DFT results

Formula & Space group & System & Functional & Remark & Isotropic hyperfine coupling constant a$_{iso}$ for ¹¹⁵In [MHz] & ¹¹⁵In anisotropic HF coupling A$_{aniso}$ (A∥ = A$_{iso}$ + 2A_aniso) [MHz] \\
\hline
bixbyite In2O3 & Ia-3 & Mo on In's site next to N on O's site, charge +1, spin 1/2, on the In site with 6 O at a mean 2.19 Å, about C1 symmetry, nucleus: In with 6 O at 2.12 to 2.27 Å, 3.37 Å from the atom with the most spin & DD-PBE0 on HSE06 geometries & the isotropic part lacks core polarization & 187 & 4.19 \\